| Compound | Case | Method | Remark | Energy of the final state relative to the neutral passivated site alone and H2O in the gas [eV] |
|---|---|---|---|---|
| a Si dangling bond (backed by one Ge, one O and one Si) near the interface of HfO2/SiO2 on Si0.75Ge0.25(001) strained to Si | 0.6 Å into the Si0.75Ge0.25 from interface 1, the upper (001) face of Si0.75Ge0.25 against SiO2, total charge 0, reaction: Si-H + H2O → Si-OH + H2 | HISS | one path at one site in one model; the products have a lower arrangement; not checked against measurements | 0.33 |
| silicon dangling bond back-bonded to three oxygen atoms near the interface of SiO₂ with Si₀.₇₅Ge₀.₂₅(001) coherently strained to Si | 3.6 Å into the amorphous SiO2 from interface 2, total charge 0, reaction: Si-H + H2O → Si-OH + H2 | HSE06 | one path at one site in one model; an end point may not be fully relaxed; the products have a lower arrangement; not checked against measurements | -0.50 |